Computed values

Mg4Au5Bi (P4/mmm) | r2SCAN meta-GGA | Vzz at the Bi nucleus 15.0 ×10²¹ V/m² | electric field gradient asymmetry η at the bismuth nucleus 0.00 | modulus of the bismuth nuclear quadrupole coupling e²Qq/h 153 MHz | highest-frequency Bi NQR line 25.5 MHz
MnIn₂GaO₆ (#1) | r2SCAN+U | 44 component of the elastic stiffness tensor in Voigt notation 68.3 GPa | 55 component of the elastic stiffness tensor in Voigt notation 75.1 GPa | 66 component of the elastic stiffness tensor in Voigt notation 85.6 GPa | 14 component of the elastic stiffness tensor in Voigt notation -10.4 GPa | 15 component of the elastic stiffness tensor in Voigt notation -17.8 GPa | 16 component of the elastic stiffness tensor in Voigt notation 19.5 GPa